Simulation summary

formula, symmetry, system, method, result
PbNb5Se8, C2/m, -, DFT-r2SCAN, flat-surface solar absorptance 53 %; light transmittance τv of a layer of thickness 200 nm under daylight illumination 0.0 %; second-highest principal plasma energy divided by the highest 0.54; 555 nm reflectivity 44 %; −Re(ε)/Im(ε) at a wavelength of 555 nm 0.00; absolute reflectance anisotropy between polarizations at 555 nm 18 points
Li₂Mg₂In, "R3m, no. 160", -, DFT-PBEsol, density ρ 2.95 g/cc; DOS at EF 0.28 per eV per atom
MgB₂O₄, "C2/c, no. 15", "gap: HSE06, wavelength: 157, thickness: 500", DFT-r2SCAN, theoretical Kane energy at the minimum direct band gap 1.22 eV
SrSnS₃, "Pnma, no. 62", -, DFT-r2SCAN, theoretical E_gap 1.12 eV
PbCN₂, "Pnma, no. 62", -, r2SCAN+rVV10, ΔHf 0.03 eV atom⁻¹
Mn₄Se₃S, "Pm3̄m, no. 221", -, r2SCAN+rVV10, highest magnetic moment on any atom 4.35 μB; magnetic polarization J 0.00 T; E(lowest non-FM order) − E(FM) -103 meV per magnetic atom
Nb3CAs2, P63/mmc, -, DFT-r2SCAN, theoretical E_gap 0.00 eV
CsCrI₃, "Pm3̄m, no. 221", -, DFT-HSE06, theoretical E_gap 0.00 eV
RbCu₂Br₃, "Cmcm, no. 63", -, r2SCAN+rVV10, volume per atom 27.1 Å3/atom
Li₄SeBr₂, "R3m, no. 160", -, r2SCAN+rVV10, volume per atom 20.5 Å3/atom
KCaBiF6, P-6, -, DFT-r2SCAN, volume per atom 13.8 Å3/atom
ZnCN₂, "P4₂/mmc, no. 131", -, DFT-r2SCAN, net spin moment 0.00 μ_B/atom
HfFeSi, "Pnma, no. 62", -, r2SCAN+rVV10, theoretical E_gap 0.00 eV
CsHS, "I4/m, no. 87", -, DD-r2SCANH with spin-orbit coupling, theoretical E_gap 5.85 eV
Cu2AuNbSe4, P-42m, -, DFT-HSE06, theoretical E_gap 1.82 eV
NaTiO(AsO₄), "Cc, no. 9", -, DFT-PBEsol, "theoretical smallest direct band-gap energy Eg,dir 3.04 eV"